Relaxed structures from a DFT study of an Al vacancy near the interface of SiO2 on the polar faces of Al0.25Ga0.75N

They can include metastable forms and reference structures, such as a clean host or a free molecule. Learned potentials proposed many of the starting structures, and made any amorphous part.

A periodic cell (Al19Ga59H6N75O73Si33, charge -2, net moment 1 μB), relaxed in r2SCAN:
265
Lattice="11.4786 0 0 -0.4415 11.4701 0 0.8757 -0.6175 24.9292" pbc="T T T"
N 2.288 8.831 0.42
N 8.49 7.169 0.474
N 4.619 11.053 0.562
N 9.401 4.144 0.656
N 6.236 4.881 0.718
N 3.289 5.703 0.693
N 0.152 6.433 0.68
N 5.417 7.922 0.66
N 1.869 0.405 0.842
N 7.224 1.898 0.838
N 1.027 3.381 0.832
N 10.749 9.557 0.82
N 7.785 10.318 0.816
N 10.371 1.124 0.909
N 4.127 2.687 0.925
Ga 8.028 5.393 1.242
Ga 10.292 7.705 1.227
Ga 4.087 9.29 1.206
Ga 6.79 0.081 1.334
Ga 3.736 0.841 1.302
Ga 11.149 4.689 1.336
Ga 1.913 7.018 1.254
Ga 7.214 8.509 1.298
Al 1.044 10.058 1.278
Ga 9.009 2.384 1.402
Ga 2.781 3.962 1.419
Al 5.013 6.161 1.36
Al 9.483 10.846 1.429
Al 0.589 1.646 1.458
Ga 5.903 3.157 1.486
N 8.033 5.437 3.211
N 5.001 6.208 3.246
N 1.965 7.005 3.22
N 10.276 7.717 3.191
N 7.155 8.479 3.232
N 4.097 9.223 3.186
N 1.092 9.981 3.179
N 6.773 0.09 3.266
N 3.716 0.854 3.259
N 0.622 1.637 3.313
N 8.972 2.399 3.334
N 2.803 3.989 3.339
N 11.165 4.684 3.271
N 9.444 10.791 3.291
N 5.904 3.197 3.386
Ga 1.948 0.321 3.889
Ga 10.32 1.117 3.938
Ga 9.387 4.203 3.93
Al 6.316 4.967 3.912
Al 3.255 5.743 3.901
Ga 0.162 6.476 3.88
Ga 8.515 7.209 3.874
Al 5.412 7.98 3.851
Al 2.371 8.752 3.866
Ga 10.777 9.497 3.871
Ga 7.656 10.278 3.901
Ga 4.571 11.025 3.9
Ga 7.203 1.871 3.97
Ga 4.118 2.65 3.954
Ga 1.03 3.43 3.953
N 5.399 8.025 5.739
N 1.937 0.332 5.823
N 6.337 4.962 5.78
N 3.212 5.756 5.776
N 0.178 6.446 5.841
N 8.524 7.23 5.807
N 2.381 8.727 5.76
N 10.764 9.507 5.809
N 7.617 10.318 5.836
N 4.603 11.03 5.83
N 10.313 1.106 5.862
N 7.189 1.838 5.894
N 4.111 2.653 5.88
N 0.991 3.44 5.873
N 9.44 4.208 5.866
Al 1.931 6.984 6.427
Ga 7.15 8.496 6.422
Al 4.124 9.271 6.442
Al 6.755 0.083 6.481
Ga 3.706 0.835 6.503
Ga 0.614 1.617 6.481
Ga 8.974 2.393 6.47
Ga 5.895 3.199 6.511
Ga 2.783 3.973 6.477
Al 11.18 4.692 6.46
Ga 8.064 5.459 6.521
Ga 5.003 6.24 6.536
Ga 10.289 7.735 6.467
Ga 1.063 10.013 6.474
Ga 9.417 10.772 6.462
N 4.038 9.396 8.238
N 11.174 4.663 8.338
N 1.926 6.964 8.324
N 7.409 8.537 8.312
N 6.753 0.101 8.373
N 3.653 0.923 8.446
N 0.631 1.574 8.416
N 8.974 2.376 8.385
N 2.783 3.919 8.4
N 5.041 6.044 8.39
N 10.272 7.752 8.411
N 1.028 10.083 8.425
N 9.422 10.771 8.396
N 5.88 3.186 8.457
N 8.036 5.424 8.47
Al 4.108 2.697 8.948
Ga 0.135 6.459 8.943
Ga 2.442 8.765 8.917
Al 1.943 0.354 9.029
Ga 10.304 1.099 8.989
Ga 7.198 1.887 9.04
Ga 1.032 3.391 9.038
Ga 9.41 4.16 9.03
Ga 3.332 5.715 9.035
Ga 7.625 10.296 9.031
Ga 4.543 10.998 9.019
Al 6.291 4.96 9.138
Ga 8.506 7.195 9.145
Ga 10.765 9.526 9.075
N 4.076 2.727 10.796
N 10.289 1.109 10.901
N 9.427 4.104 10.944
N 0.156 6.486 10.87
N 2.372 8.691 10.863
N 7.659 10.266 10.942
N 1.955 0.375 10.982
N 7.251 1.9 10.992
N 0.984 3.308 10.981
N 3.212 5.717 11.038
N 4.517 11.014 11.028
N 6.304 4.935 11.125
N 8.513 7.241 11.076
N 10.811 9.569 11.081
Al 1.893 6.955 11.16
Ga 3.768 0.975 11.417
Ga 6.764 0.097 11.544
Ga 11.198 4.675 11.52
Ga 9.405 10.809 11.521
Al 0.546 1.546 11.562
Al 9.008 2.369 11.568
Ga 5.816 3.092 11.591
Ga 1.178 10.027 11.563
Ga 2.746 3.906 11.664
Ga 8.138 5.403 11.68
Ga 10.316 7.735 11.744
N 5.318 8.096 11.734
Al 3.967 9.302 11.715
Ga 7.151 8.516 11.789
Ga 4.971 6.25 11.898
O 5.127 2.028 13.061
O 2.604 9.752 13.144
O 11.738 1.049 13.213
H 2.732 3.766 13.187
O 6.964 -0.09 13.316
O 9.316 2.191 13.27
O 11.383 5.113 13.276
H 10.579 7.827 13.251
O 8.688 5.26 13.407
O 7.744 8.945 13.505
O 4.897 5.811 13.724
O 9.121 11.105 13.787
Si 10.31 1.14 13.969
Si 7.564 10.425 14.068
Si 10.084 5.244 14.2
Si 5.237 2.312 14.653
O 3.313 7.699 14.654
Si 3.003 9.276 14.678
O 6.436 3.422 14.815
O 4.372 10.082 14.918
Si 4.111 6.324 15.014
O 3.772 2.785 15.17
O 10.1 6.569 15.188
O 10.169 4.046 15.288
O 2.911 5.281 15.406
O 10.615 1.492 15.524
O 5.616 1.045 15.582
O 6.932 10.487 15.583
O 1.165 3.22 15.742
O 1.895 9.528 15.845
Si 5.383 10.938 15.837
Si 2.692 3.751 15.875
O 7.759 5.603 15.938
Si 11.072 2.971 16.048
Si 7.144 4.083 16.106
Si 8.959 6.68 16.304
O 5.038 6.58 16.381
O 8.634 8.273 16.555
O 10.918 9.668 16.665
O 8.157 3.021 16.793
O 5.947 4.269 17.193
Si 0.968 9.391 17.168
O 4.905 10.584 17.344
Si 9.472 9.405 17.367
O 2.996 3.711 17.451
O 10.642 3.066 17.627
Si 5.59 5.765 17.695
O 8.618 10.761 17.66
O 9.476 6.191 17.768
O 1.056 7.932 17.922
Si 9.088 2.977 18.123
O 1.435 10.532 18.249
O 6.918 6.287 18.531
Si 3.133 4.595 18.772
O 4.392 5.62 18.765
Si 5.371 -0.439 18.89
O 8.893 1.598 18.93
Si 8.435 5.794 18.945
O 9.879 8.919 18.866
Si 8.472 0.049 18.989
O 1.827 5.536 18.961
O 4.48 0.91 19.096
O 8.599 4.183 19.112
O 6.895 -0.047 19.189
Si 1.384 7.059 19.271
Si 1.681 -0.37 19.767
O 4.438 9.748 19.779
O 3.375 3.446 19.874
O 2.1 1.178 19.971
O 2.612 7.812 20.005
Si 3.583 1.859 20.08
Si 9.958 9.848 20.201
O 11.181 10.896 20.184
O 8.907 6.524 20.305
O 11.586 6.872 20.276
O 8.648 10.773 20.295
Si 3.269 9.111 20.712
O 2.133 10.259 20.817
Si 10.204 7.129 21.067
O 10.089 8.724 21.334
O 4.356 1.872 21.491
O 5.793 -0.282 22.071
O 3.647 8.657 22.23
Si 5.259 1.134 22.583
O 10.119 6.455 22.568
O 6.158 8.619 23.125
O 5.347 4.16 23.211
O 11.481 4.266 23.249
O 1.556 7.303 23.211
O 6.46 1.916 23.345
O 10.212 1.905 23.344
O 8.78 4.078 23.345
O 2.754 4.699 23.309
O 7.409 6.245 23.375
O 8.204 -0.576 23.535
O 1.553 0.871 23.462
O 4.691 6.587 23.507
O 8.741 8.326 23.541
Si 2.693 8.375 23.538
Ga 6.019 10.352 23.521
O 1.996 9.858 23.64
O 10.339 10.35 23.583
O 4.132 0.636 23.714
Ga 7.02 3.701 23.716
Ga 1.188 5.562 23.666
Si 8.961 6.742 23.673
Si 10.211 3.448 23.772
Si 4.205 5.059 23.827
Si 6.154 7.223 23.818
Ga 11.29 0.587 23.869
Si 2.715 -0.064 24.017
Si 8.871 9.854 23.98
H 8.067 1.255 24.743
H 1.929 2.75 24.736
H 11.571 9.031 24.729
H 5.089 2.116 24.842

A periodic cell (Al19Ga59H6N75O73Si33, charge +1), relaxed in r2SCAN:
265
Lattice="11.4786 0 0 -0.4415 11.4701 0 0.8757 -0.6175 24.9292" pbc="T T T"
N 2.281 8.832 0.424
N 8.489 7.163 0.481
N 4.621 11.063 0.561
N 9.4 4.144 0.679
N 6.237 4.883 0.737
N 3.283 5.71 0.708
N 0.149 6.437 0.691
N 5.414 7.926 0.671
N 1.028 3.386 0.844
N 10.742 9.554 0.837
N 7.782 10.319 0.833
N 1.87 0.409 0.854
N 10.37 1.122 0.926
N 7.222 1.898 0.858
N 4.127 2.696 0.939
Ga 8.028 5.393 1.23
Ga 1.909 7.027 1.239
Ga 10.286 7.704 1.216
Ga 4.075 9.304 1.166
Ga 6.788 0.078 1.324
Ga 3.735 0.846 1.277
Ga 11.15 4.692 1.324
Al 5.011 6.162 1.345
Ga 7.218 8.509 1.272
Al 1.038 10.063 1.26
Al 0.589 1.648 1.45
Ga 9.01 2.381 1.393
Ga 2.779 3.969 1.413
Al 9.479 10.848 1.428
Ga 5.904 3.16 1.485
N 8.04 5.44 3.231
N 1.961 7.013 3.236
N 10.269 7.72 3.208
N 7.158 8.483 3.233
N 4.075 9.249 3.161
N 1.081 9.99 3.182
N 6.774 0.091 3.287
N 3.713 0.866 3.26
N 0.622 1.642 3.32
N 8.972 2.399 3.346
N 11.171 4.688 3.279
N 5 6.215 3.254
N 9.436 10.79 3.312
N 5.907 3.204 3.405
N 2.803 3.998 3.356
Al 5.389 8.017 3.757
Al 2.362 8.769 3.846
Ga 1.948 0.324 3.87
Ga 10.323 1.12 3.92
Ga 4.118 2.651 3.931
Ga 1.029 3.432 3.934
Ga 9.399 4.199 3.909
Al 6.324 4.974 3.884
Al 3.248 5.754 3.868
Ga 0.157 6.481 3.86
Ga 8.512 7.212 3.86
Ga 10.778 9.499 3.857
Ga 7.651 10.276 3.885
Ga 4.56 11.036 3.88
Ga 7.208 1.874 3.958
N 5.345 8.092 5.64
N 1.941 0.336 5.826
N 6.341 4.993 5.802
N 3.231 5.774 5.803
N 8.505 7.233 5.846
N 2.366 8.745 5.761
N 10.762 9.508 5.817
N 4.595 11.05 5.834
N 10.318 1.099 5.865
N 7.193 1.853 5.909
N 4.12 2.665 5.884
N 1.007 3.443 5.877
N 9.465 4.194 5.866
N 0.173 6.454 5.852
N 7.602 10.295 5.895
Ga 5.015 6.33 6.303
Ga 7.086 8.485 6.313
Ga 2.792 3.967 6.428
Al 1.915 7.014 6.394
Al 4.087 9.312 6.424
Ga 9.427 10.769 6.436
Al 6.738 0.099 6.464
Ga 3.701 0.848 6.492
Ga 0.623 1.614 6.459
Ga 8.99 2.384 6.457
Ga 5.895 3.208 6.475
Al 11.2 4.695 6.45
Ga 8.119 5.427 6.509
Ga 10.288 7.747 6.456
Ga 1.053 10.027 6.475
N 5.922 6.64 8.194
N 6.765 7.556 8.167
N 4.056 9.373 8.24
N 11.238 4.665 8.344
N 1.91 6.992 8.305
N 6.736 0.146 8.374
N 3.675 0.94 8.449
N 0.662 1.572 8.413
N 8.999 2.342 8.386
N 2.84 3.943 8.379
N 10.223 7.775 8.422
N 1.027 10.087 8.445
N 9.437 10.751 8.385
N 5.871 3.309 8.451
N 8.18 5.319 8.482
Ga 2.444 8.794 8.95
Ga 10.352 1.098 9.002
Ga 7.203 1.965 9.042
Al 4.136 2.7 8.968
Ga 1.037 3.361 9.049
Ga 0.092 6.481 8.969
Ga 4.526 10.99 9.037
Al 1.973 0.356 9.054
Ga 9.516 4.086 9.051
Ga 10.778 9.531 9.131
Ga 7.715 10.635 9.122
Al 6.5 4.927 9.223
Ga 2.933 5.639 9.151
Ga 8.564 7.091 9.186
N 4.091 2.751 10.804
N 10.3 1.095 10.907
N 0.163 6.5 10.888
N 2.373 8.702 10.89
N 7.674 10.274 10.935
N 1.986 0.393 11.005
N 7.255 1.922 10.988
N 1.009 3.312 10.987
N 9.464 4.09 10.962
N 3.193 5.743 11.03
N 4.52 11.026 11.035
N 6.333 4.954 11.133
N 8.519 7.245 11.082
N 10.825 9.579 11.124
Al 1.869 7.004 11.299
Ga 3.796 1.002 11.499
Ga 6.746 0.119 11.562
Al 0.561 1.542 11.579
Al 9.029 2.36 11.589
Ga 5.819 3.096 11.629
Ga 11.221 4.675 11.561
Ga 1.201 10.059 11.633
Ga 9.434 10.812 11.645
Ga 2.759 3.887 11.7
Ga 8.19 5.397 11.718
N 5.319 8.101 11.67
Al 3.968 9.322 11.746
Ga 10.321 7.754 11.79
Ga 7.145 8.515 11.782
Ga 5.003 6.271 11.934
O 5.094 1.984 13.046
O 11.746 1.031 13.216
H 2.758 3.842 13.216
O 2.606 9.787 13.15
O 7 -0.078 13.308
O 9.322 2.166 13.279
O 11.444 5.154 13.29
H 10.56 7.82 13.297
O 8.754 5.262 13.409
O 7.753 8.95 13.468
O 4.883 5.785 13.703
O 9.142 11.084 13.738
Si 10.328 1.135 13.994
Si 7.565 10.415 14.078
Si 10.142 5.245 14.233
O 3.285 7.671 14.544
Si 5.225 2.287 14.661
Si 3.002 9.257 14.689
O 6.436 3.391 14.772
O 4.403 10.017 14.899
Si 4.081 6.311 15.001
O 3.761 2.779 15.141
O 10.134 6.559 15.21
O 10.206 4.005 15.256
O 2.891 5.257 15.367
O 10.619 1.462 15.541
O 5.596 1.002 15.552
O 6.93 10.471 15.575
O 1.172 3.18 15.749
Si 2.688 3.735 15.885
O 7.769 5.601 15.884
O 1.914 9.498 15.855
Si 5.37 10.903 15.852
Si 11.081 2.946 16.075
Si 7.141 4.086 16.07
O 5.005 6.596 16.346
Si 8.962 6.673 16.307
O 8.647 8.269 16.532
O 10.932 9.653 16.651
O 8.151 3.03 16.762
O 5.919 4.287 17.121
Si 0.972 9.374 17.185
O 4.87 10.565 17.342
O 3.012 3.714 17.446
Si 9.485 9.396 17.363
O 10.622 3.066 17.632
O 8.629 10.752 17.638
Si 5.573 5.774 17.667
O 9.462 6.172 17.764
O 1.061 7.914 17.923
Si 9.059 2.974 18.116
O 1.438 10.521 18.254
O 6.908 6.289 18.485
O 4.385 5.626 18.741
Si 3.134 4.593 18.778
Si 5.361 -0.458 18.898
O 8.862 1.589 18.902
Si 8.412 5.787 18.94
O 9.889 8.91 18.86
Si 8.469 0.033 18.97
O 1.823 5.522 18.967
O 4.488 0.899 19.115
O 8.557 4.174 19.1
O 6.894 -0.088 19.156
Si 1.375 7.045 19.281
Si 1.68 -0.374 19.773
O 4.433 9.727 19.781
O 3.389 3.441 19.869
O 2.099 1.176 19.969
O 2.595 7.799 20.025
Si 3.581 1.853 20.087
Si 9.955 9.841 20.198
O 11.182 10.882 20.193
O 8.882 6.516 20.299
O 11.568 6.861 20.272
O 8.648 10.77 20.28
Si 3.259 9.102 20.714
O 2.135 10.261 20.827
Si 10.184 7.122 21.055
O 10.06 8.715 21.335
O 4.334 1.878 21.513
O 5.798 -0.265 22.06
O 3.639 8.662 22.241
Si 5.254 1.142 22.587
O 10.109 6.445 22.562
O 6.154 8.625 23.141
O 5.342 4.157 23.233
O 1.536 7.308 23.225
O 11.483 4.253 23.276
O 2.745 4.696 23.331
O 6.452 1.916 23.37
O 10.186 1.896 23.383
O 8.78 4.095 23.379
O 7.399 6.238 23.385
O 1.552 0.886 23.489
O 4.684 6.591 23.521
Si 2.677 8.379 23.532
Ga 6.028 10.365 23.496
O 8.213 -0.57 23.555
O 8.734 8.315 23.57
O 10.349 10.336 23.614
O 4.141 0.623 23.733
Ga 7.019 3.699 23.707
Ga 1.179 5.566 23.654
Si 8.956 6.727 23.664
O 1.977 9.858 23.667
Si 10.208 3.444 23.785
Si 4.198 5.062 23.829
Si 6.15 7.223 23.816
Ga 11.287 0.582 23.864
Si 2.713 -0.062 24.019
Si 8.873 9.847 23.985
H 1.932 2.754 24.747
H 11.557 9.033 24.745
H 8.061 1.257 24.761
H 5.099 2.131 24.855

A periodic cell (Al19Ga59H6N75O73Si33, charge +1), relaxed in r2SCAN:
265
Lattice="11.4786 0 0 -0.4415 11.4701 0 0.8757 -0.6175 24.9292" pbc="T T T"
N 2.293 8.827 0.437
N 8.497 7.16 0.48
N 4.628 11.054 0.569
N 9.405 4.144 0.678
N 6.245 4.875 0.72
N 3.284 5.7 0.698
N 0.157 6.433 0.698
N 5.421 7.919 0.671
N 1.029 3.382 0.843
N 10.754 9.551 0.848
N 7.791 10.317 0.837
N 1.879 0.404 0.866
N 10.377 1.121 0.927
N 7.232 1.897 0.854
N 4.131 2.687 0.935
Ga 8.03 5.392 1.232
Ga 1.919 7.019 1.246
Ga 10.293 7.7 1.22
Ga 4.09 9.294 1.176
Ga 6.797 0.08 1.319
Ga 3.746 0.841 1.285
Ga 11.153 4.689 1.331
Al 5.014 6.145 1.331
Ga 7.226 8.506 1.271
Al 1.051 10.057 1.272
Ga 9.019 2.383 1.395
Ga 2.783 3.96 1.41
Al 9.49 10.848 1.429
Al 0.595 1.646 1.454
Ga 5.909 3.157 1.477
N 8.041 5.448 3.231
N 5 6.185 3.221
N 1.973 7.013 3.246
N 10.277 7.72 3.216
N 7.168 8.483 3.231
N 4.103 9.231 3.193
N 1.099 9.982 3.205
N 6.781 0.098 3.282
N 3.727 0.856 3.276
N 0.628 1.64 3.324
N 8.984 2.406 3.346
N 2.806 3.984 3.346
N 11.176 4.688 3.286
N 9.45 10.794 3.312
N 5.91 3.199 3.391
Al 5.415 7.951 3.751
Al 2.384 8.758 3.85
Ga 1.955 0.331 3.87
Ga 10.329 1.126 3.929
Ga 4.127 2.656 3.94
Ga 1.036 3.431 3.945
Ga 9.397 4.212 3.917
Al 6.321 4.968 3.893
Al 3.261 5.734 3.881
Ga 0.168 6.479 3.863
Ga 8.518 7.217 3.864
Ga 10.783 9.499 3.86
Ga 7.661 10.285 3.875
Ga 4.582 11.032 3.873
Ga 7.216 1.887 3.95
N 5.392 7.955 5.624
N 1.949 0.343 5.83
N 6.346 4.97 5.781
N 3.214 5.747 5.774
N 2.429 8.751 5.822
N 10.78 9.516 5.828
N 10.321 1.11 5.875
N 7.207 1.871 5.887
N 4.125 2.654 5.891
N 0.995 3.442 5.883
N 9.45 4.234 5.875
N 0.184 6.468 5.855
N 8.512 7.268 5.866
N 7.612 10.328 5.864
N 4.62 11.018 5.875
Al 4.209 9.22 6.25
Ga 7.094 8.5 6.285
Al 11.194 4.704 6.447
Al 1.944 6.979 6.393
Ga 1.068 10.042 6.444
Ga 9.426 10.781 6.444
Al 6.779 0.148 6.479
Ga 3.71 0.848 6.476
Ga 0.622 1.624 6.481
Ga 8.992 2.414 6.453
Ga 5.909 3.213 6.499
Ga 2.785 3.967 6.468
Ga 8.07 5.468 6.503
Ga 4.997 6.206 6.511
Ga 10.304 7.75 6.46
N 6.307 9.093 8.109
N 5.096 9.388 8.08
N 11.203 4.681 8.341
N 1.951 6.969 8.301
N 6.803 0.291 8.391
N 3.699 0.871 8.442
N 0.659 1.56 8.432
N 9.015 2.41 8.38
N 2.799 3.921 8.404
N 5.039 6.14 8.391
N 10.292 7.783 8.436
N 1.065 10.11 8.432
N 9.394 10.752 8.396
N 5.89 3.262 8.457
N 8.047 5.466 8.476
Al 4.137 2.712 8.948
Ga 10.319 1.111 9.001
Ga 9.455 4.154 9.033
Ga 0.17 6.433 8.971
Al 1.986 0.386 9.092
Ga 7.24 2.029 9.07
Ga 1.053 3.388 9.05
Al 6.275 5.029 9.145
Ga 3.362 5.707 9.062
Ga 2.075 8.667 9.059
Ga 10.726 9.569 9.144
Ga 7.6 10.453 9.072
Ga 4.667 11.186 9.115
Ga 8.762 7.012 9.279
N 4.102 2.747 10.785
N 10.304 1.12 10.905
N 9.446 4.136 10.941
N 0.184 6.522 10.892
N 2.385 8.7 10.894
N 7.679 10.289 10.947
N 2.014 0.411 11.03
N 7.273 1.954 11.023
N 0.993 3.325 10.99
N 6.315 4.973 11.128
N 3.226 5.727 11.054
N 8.545 7.271 11.112
N 10.844 9.608 11.127
N 4.547 11.048 11.051
Al 1.915 6.94 11.308
Ga 6.804 0.151 11.582
Ga 3.825 1.045 11.574
Al 0.563 1.562 11.583
Al 9.042 2.397 11.588
Ga 5.821 3.13 11.604
Ga 11.213 4.686 11.551
Ga 9.421 10.844 11.621
Ga 2.763 3.908 11.672
Ga 8.135 5.394 11.72
N 5.323 8.118 11.681
Ga 1.208 10.098 11.687
Ga 10.362 7.777 11.817
Ga 7.143 8.552 11.799
Al 3.994 9.34 11.758
Ga 4.987 6.271 11.925
O 5.056 1.957 13.036
O 2.596 9.783 13.142
O 11.754 0.997 13.209
H 2.759 3.739 13.187
O 6.981 -0.083 13.332
O 9.365 2.196 13.273
O 11.413 5.174 13.281
H 10.617 7.869 13.321
O 8.725 5.256 13.404
O 7.759 8.952 13.491
O 4.912 5.816 13.718
O 9.128 11.102 13.747
Si 10.338 1.137 13.991
Si 7.562 10.418 14.095
Si 10.113 5.249 14.226
O 3.266 7.669 14.542
Si 5.199 2.272 14.655
Si 2.992 9.251 14.694
O 6.412 3.375 14.757
O 4.391 10.017 14.885
Si 4.085 6.317 15.001
O 3.74 2.763 15.144
O 10.102 6.569 15.195
O 10.19 4.018 15.258
O 2.897 5.255 15.355
O 10.627 1.47 15.537
O 5.578 0.995 15.555
O 6.917 10.466 15.59
O 1.158 3.201 15.746
Si 2.68 3.739 15.88
O 7.745 5.599 15.874
O 1.904 9.502 15.854
Si 5.355 10.896 15.852
Si 11.069 2.958 16.072
Si 7.115 4.083 16.053
Si 8.936 6.672 16.299
O 4.986 6.613 16.36
O 8.627 8.267 16.537
O 10.925 9.635 16.646
O 8.128 3.031 16.75
O 5.894 4.29 17.102
Si 0.964 9.366 17.187
O 4.839 10.552 17.335
O 3 3.716 17.442
Si 9.478 9.389 17.361
O 10.602 3.068 17.627
O 8.635 10.752 17.63
Si 5.558 5.774 17.666
O 9.445 6.163 17.752
O 1.063 7.905 17.921
Si 9.037 2.973 18.104
O 1.424 10.511 18.258
O 6.895 6.284 18.482
O 4.378 5.617 18.748
Si 3.125 4.584 18.779
O 8.837 1.588 18.888
Si 8.399 5.781 18.933
O 9.883 8.907 18.858
Si 4.908 10.998 18.891
Si 8.46 0.028 18.958
O 1.815 5.513 18.975
O 6.886 -0.112 19.134
O 4.483 0.888 19.115
O 8.538 4.169 19.093
Si 1.371 7.037 19.282
Si 1.672 -0.384 19.778
O 4.424 9.717 19.781
O 3.382 3.428 19.865
O 2.094 1.164 19.972
O 2.59 7.789 20.031
Si 3.576 1.842 20.087
Si 9.944 9.838 20.196
O 11.175 10.876 20.201
O 8.876 6.509 20.291
O 11.56 6.865 20.269
O 8.639 10.772 20.271
Si 3.253 9.093 20.717
O 2.128 10.25 20.831
Si 10.174 7.119 21.05
O 10.041 8.711 21.332
O 4.329 1.866 21.513
O 5.806 -0.272 22.057
O 3.64 8.658 22.244
Si 5.257 1.134 22.583
O 10.106 6.442 22.556
O 6.156 8.621 23.14
O 5.349 4.159 23.222
O 1.542 7.305 23.239
O 11.487 4.255 23.276
O 2.749 4.693 23.318
O 6.453 1.912 23.365
O 10.197 1.894 23.383
O 8.787 4.089 23.369
O 7.403 6.236 23.385
O 1.562 0.878 23.497
O 4.686 6.589 23.522
Si 2.686 8.373 23.54
Ga 6.033 10.36 23.495
O 8.217 -0.575 23.561
O 8.736 8.313 23.576
O 10.356 10.332 23.617
O 4.15 0.608 23.735
Ga 7.025 3.694 23.699
Ga 1.186 5.56 23.66
Si 8.96 6.724 23.664
O 1.984 9.85 23.681
Si 10.213 3.443 23.784
Si 4.201 5.057 23.821
Si 6.154 7.22 23.815
Ga 11.295 0.579 23.867
Si 2.722 -0.069 24.029
Si 8.88 9.845 23.989
H 1.928 2.749 24.746
H 8.077 1.256 24.756
H 11.576 9.029 24.755
H 5.1 2.114 24.85
